Simulation summary

hexagonal rhodium tantalum sulfide Rh₂Ta₉S₆ (P-62m) was studied in r2SCAN, where its formation energy per atom equals -0.8 eV atom⁻¹. Within r2SCAN, Ca7Pb3O2 (Cmmm) is found to have a formation energy per atom of -1.5 eV atom⁻¹. Within r2SCAN, orthorhombic Y-Pt-Ga compound YPtGa (Pnma) is found to have a formation energy per atom of -1.2 eV atom⁻¹. Within rev-vdW-DF2, rhombohedral Sb₂Se₂S (R3m) is found to have a formation energy per atom of -0.3 eV atom⁻¹. tetragonal potassium ruthenium phosphide KRuP (P4/nmm) was studied in r2SCAN+rVV10, where its formation energy per atom equals -0.6 eV atom⁻¹. monoclinic AgSbTe (C2/m) was studied in r2SCAN+rVV10, where its formation energy per atom equals 0.0 eV atom⁻¹. monoclinic Ni₂Te₃O₈ (C2/c) was studied in r2SCAN, where its formation energy per atom equals -1.1 eV atom⁻¹. Within r2SCAN, rock-salt LaAs (Fm-3m) is found to have a formation energy per atom of -1.8 eV atom⁻¹. In experiments on it, the formation enthalpy is -73 kcal/mol, or -1.58 eV/atom (NaCl structure). Within r2SCAN, monoclinic palladium zinc antimonide Pd₈Zn₂Sb (C2/m) is found to have a formation energy per atom of -0.4 eV atom⁻¹. orthorhombic Ba-Bi compound Ba₃Bi₄ (Cmcm) was studied in r2SCAN+rVV10, where its formation energy per atom equals -1.0 eV atom⁻¹. hexagonal barium silver phosphide BaAgP (P6₃/mmc) was studied in r2SCAN, where its formation energy per atom equals -0.9 eV atom⁻¹. Within r2SCAN, tetragonal silver zinc gallium sulfide AgZn₂GaS₄ (I-4) is found to have a formation energy per atom of -0.8 eV atom⁻¹. Ag2CdSiO4 (I-4) was studied in HSE06, where its formation energy per atom equals -1.3 eV atom⁻¹. Y3Ag (Pnma) was studied in r2SCAN, where its formation energy per atom equals -0.1 eV atom⁻¹. Pt2Ag3 (R-3m) was studied in r2SCAN, where its formation energy per atom equals -0.1 eV atom⁻¹. BaSc2(SeO3)4 (P-1) was studied in r2SCAN, where its formation energy per atom equals -2.0 eV atom⁻¹.